Calculated properties

Task: estimate the HSE06 result for interstitial O next to interstitial O in 4H-SiC [P63mc] (4H polytype, charge -1, spin 1/2, about C1 symmetry, nucleus: C with 4 Si at 1.84 to 2.00 Å and 1 O at 2.10 Å, with the most spin) (remark: this charge is never the stable one).
Answer: isotropic ¹³C hyperfine coupling a 82.2 MHz, axial ¹³C hyperfine coupling b (A∥ = a + 2b) 38.7 MHz, net spin on the atom (in its Voronoi cell) 0.376 electrons, net s spin on the atom (in its PAW sphere) 0.018 electrons and net p spin on the atom (in its PAW sphere) 0.217 electrons

Q: What does r2SCAN give for oxygen-site silicon (Si_O) in orthorhombic zirconium dioxide (ZrO2) [Pca21] (Wyckoff 4a site, coordinated by 3 Zr and 1 O, mean neighbour distance 2.23 Å)?
A: The distance from the Si atom to its nearest neighbour, O (charge +4) is 1.69 Å, the displacement of the Si atom from the lattice site (charge +4) is 1.74 Å, the distance from the Si atom to its nearest neighbour, O (charge +2) is 1.73 Å, the displacement of the Si atom from the lattice site (charge +2) is 1.14 Å, the distance from the Si atom to its nearest neighbour, O (charge +1) is 1.83 Å and the displacement of the Si atom from the lattice site (charge +1) is 1.04 Å.

Q: What does optB88-vdW//rev-vdW-DF2 give for the reaction CH2C(O)CC(CH)O* + O* → CH2C(O)CC(C)O* + OH* on the Mo(110) surface (remark: the same calculation in rev-vdW-DF2 missed its lab check)?
A: The activation barrier from the separately adsorbed reactants is 1.38 eV.

Task: estimate the optB88-vdW//rev-vdW-DF2 result for the reaction CH3C(CH2)CHC(CH3)CH2O* → dmpd* + O* on Ru(10-11) (dmpd: 2,4-dimethylpentadienyl) (remark: the same calculation in rev-vdW-DF2 missed its lab check).
Answer: activation barrier from the adsorbed reactant 0.58 eV

Q: What does r2SCAN+rVV10//rev-vdW-DF2 give for the reaction Si2H6* → SiH3SiH2* + H* on Si-terminated tetragonal MoSi2(112) precovered with 7.3 O per nm² (1.24 nm² cell) (remark: the same calculation in rev-vdW-DF2 missed its lab check on clean surfaces' barriers; the layer has a lower arrangement that the search missed; the surface itself rearranges; counts from the reactant's rearranged layer; may include a further rebuilding of the surface; a lower path may have been missed; any barrier to entering the layer is left out)?
A: The energy of the transition state relative to the gas-phase reactant is -0.13 eV.

Task: estimate the r2SCAN+rVV10//rev-vdW-DF2 result for Ti(NH2)Br4 adsorbed on TiN(100) exposing both N and Ti atoms (remark: the same calculation in rev-vdW-DF2 missed its lab check).
Answer: formation energy (against Ti(s), HBr(g), NH3(g) and H2(g)) -9.93 eV

Task: estimate the r2SCAN+rVV10//rev-vdW-DF2 result for Mo(NH)* → MoN* + H* on the Mo/N-terminated β-Mo2N(001) surface (remark: this method puts whole depositions too far uphill; the program warned about an electronic state).
Answer: reaction energy (each species adsorbed separately) -0.21 eV

Task: estimate the RPBE + defect scattering theory result for a substitutional calcium impurity (Ca_Rh) in cubic rhodium metal (Rh) [Fm-3m].
Answer: residual resistivity in the dilute limit 3.24 μΩ cm per at.%

Task: estimate the ωB97M-V//PBE0-D3(BJ) result for the gas-phase reaction Ta(NMe2)5 + NH3 → Ta(NH2)(NMe2)4 + HNMe2 (remark: not checked against measurements; the barrier from the reactants' complex may be much higher).
Answer: activation enthalpy at 298 K (one step, from separated reactants) 20.2 kJ/mol, Gibbs energy of activation at 298 K and 1 bar (one step, from separated reactants) 71 kJ/mol, Gibbs energy of activation at 500 K and 1 bar (one step, from separated reactants) 105 kJ/mol and Gibbs energy of activation at 700 K and 1 bar (one step, from separated reactants) 139 kJ/mol

Q: What does PBE0-D3(BJ)//ωB97X-D3(BJ) give for the pre-reaction complex of the gas-phase reaction MoOCl4 + Si(CH3)(OSiH3)3 → MoO(CH3)Cl3 + SiCl(OSiH3)3 (singlet; second reactant: a molecular model of a methyl; surface modeled: a low-k organosilicate) (remark: not checked against measurements)?
A: The enthalpy at 298 K relative to the separated reactants is -36.0 kJ/mol.

Q: What does r2SCAN+rVV10 on rev-vdW-DF2 geometries give for an ordered monolayer of the alkene C12H7F17 (Si-H* + R-CH=CH2 → Si-CH2CH2R*, R = 1H,1H,2H,2H-perfluorodecyl) on Si(111) with every atop Si site capped by one H atom (areal density 2.23 nm⁻², 2-molecule supercell) (remark: this kind of calculation missed its lab check; such changes were mostly too negative)?
A: The change in work function on coating (the step in the vacuum level, with no band bending) is -0.10 eV.

Task: estimate the r2SCAN result for Pca2₁ HfO2 with 6.25% La on cation sites and 3.12% F on anion sites (unstressed, a single quasi-random Hf30La2O62F2 supercell, uniform P reversal in which polar and spacer layers trade places) (remark: not checked against measurements).
Answer: switching barrier 57.4 meV per formula unit, energy of the reversed state relative to the start, with the dopants left in place 31.6 meV per formula unit and spontaneous polarization (half the charge switched along c) 47.1 μC/cm²

Task: estimate the ωB97M-V/SMD//B3LYP-D4 result for the aqueous cleavage of the B-O bond of B(OH)F-OSi(OH)3 (a cluster model of borosilicate glass) by OH⁻ (3 further explicit waters, etchant at 1 mol/L, associative path) (remark: this method missed its lab check).
Answer: Gibbs energy of the reactant complex relative to the separated reactants (25 °C) -31.1 kJ/mol, Gibbs energy of the first transition state relative to the separated reactants (B-O forms and H transfer, 25 °C) -13.9 kJ/mol, Gibbs energy of the intermediate relative to the separated reactants (adduct, 25 °C) -71.4 kJ/mol, Gibbs energy of the second transition state relative to the separated reactants (B-O breaks, 25 °C) -7.5 kJ/mol and Gibbs energy of the product complex relative to the separated reactants (25 °C) -61.0 kJ/mol

Task: estimate the HSE06-D3(BJ)//r2SCAN+rVV10 result for the reaction Ga* + 3 F* + CH3OH(g) → Ga vacancy + GaF2(OCH3)(g) + HF(g) at a top Ga atom (originally bonded to 3 F and 2 O) on fluorinated β-Ga2O3(010), with 11.6 F per nm² (1.37 nm² cell) (remark: r2SCAN+rVV10 missed its lab check on which materials etch; the surface is metastable, as it has a lower form).
Answer: overall reaction energy per atom removed 4.55 eV

Task: estimate the HSE06 result for wurtzite Al0.67Sc0.33N with Y on 12.5% of the cation sites (stress-free, one quasi-random Al26Sc16Y6N48 cell) (remark: the same calculation in r2SCAN+rVV10 missed its lab check).
Answer: optical permittivity perpendicular to c 5.00 and optical permittivity along c 5.21

Q: What does r2SCAN give for an O atom (of a hydroxyl; neighbours Zn at 2.12 Å (which has 4 O), In at 2.17 Å (5 O), In at 2.21 Å (6 O); H at 0.986 Å; 0.99 Å from the defect) at interstitial H (charge +1; as a hydroxyl; nearest metals In at 2.5 Å, Zn at 2.6 Å, In at 2.6 Å, Zn at 2.7 Å and Ga at 2.9 Å) in low-density a-InGaZnO4 (ρ = 5.53 g/cm³) (remark: not checked against measurements; a learned potential made the glass; includes a lasting rearrangement of the glass; without the cell's charged background, about 0.2 eV higher per unit of positive charge; with the core hole its sign may differ)?
A: The initial-state O 1s binding-energy shift (relative to its element's mean in the defect-free film) is 0.92 eV and the initial-state O 1s binding-energy shift (relative to the same atom without the defect) is 0.73 eV.